Simulation summary

## silicon on the carbon site near the interface of nitrided SiO2 on 4H-SiC(11-20), 5.3 Å into the 4H-SiC from interface 2, at a site bonded to 4 Si
hybrid DFT (HSE06) results
remark: one site in one model
net magnetic moment (spin only) in charge state 0: 0.00 μ_B
Si–Si bond length, the shortest bond of the Si atom, in charge state 0: 2.151 angstrom
atomic charge of Si in the intrinsic atomic orbital basis, charge state 0: -0.26 e

## H-decorated regular Ge-Ge bond near the Ge(001)/nitrided GeO2 interface, 1.1 Å into the Ge from interface 2
hybrid DFT (HSE06) results
remark: one site in one model; the passivant doesn't stay bonded at the defect
net magnetic moment (spin only) in charge state +1: 0.00 μ_B
shortest interatomic distance from the H atom to a bonded neighbour, N, charge state +1: 1.026 angstrom
atomic charge of H in the intrinsic atomic orbital basis, charge state +1: 0.33 e

## V_O + N near the interface of a-HfO2 on a-SiO2, 5.5 Å into the amorphous HfO2 from interface 1
hybrid DFT (HSE06) results
remark: one site in one model
net magnetic moment (spin only) in charge state -1: 0.00 μ_B
shortest interatomic distance from the N atom to a bonded neighbour, Hf, charge state -1: 2.002 angstrom
atomic charge of N in the intrinsic atomic orbital basis, charge state -1: -0.82 e

## interstitial O near the interface of SiO2 on Si(001) (model 2), 8.2 Å into the Si from interface 2, bonded to 2 Si at charge 0
hybrid DFT (HSE06) results
remark: one site in one model
net magnetic moment (spin only) in charge state 0: 0.00 μ_B
shortest interatomic distance from the O atom to a bonded neighbour, Si, charge state 0: 1.616 angstrom
atomic charge of O in the intrinsic atomic orbital basis, charge state 0: -0.92 e

## (C_O + H) near the a-SiO2/a-InGaZnO4 interface (model 2), 3.4 Å into the amorphous InGaZnO4 from interface 2
hybrid DFT (HSE06) results
remark: one site in one model
net magnetic moment (spin only) in charge state +1: 0.00 μ_B

## Si_S point defect in suspended monolayer GaS
hybrid DFT (HSE06) results
remark: such sites, shapes and spins missed their lab check
M_tot (spin only, q = -2): 0.0 μ_B
nearest-neighbor distance of the Si atom (to Ga) in the -2 charge state: 2.38 angstrom
Bader net charge on silicon in charge state -2: -0.11 e

## near-interface O vacancy complexed with 2 H atoms at o-Hf0.5Zr0.5O2(100)/a-SiO2, 1.9 Å into the amorphous SiO2 from interface 1
hybrid DFT (HSE06) results
remark: one site in one model; the passivant doesn't stay bonded at the defect
net magnetic moment (spin only) in charge state +2: 0.00 μ_B

## single C atom on free-standing 1L h-BN with a one-ring hexavacancy, where it lands
RPBE-D3(0) on r2SCAN+rVV10 geometries results
net spin magnetic moment μs: 2 μ_B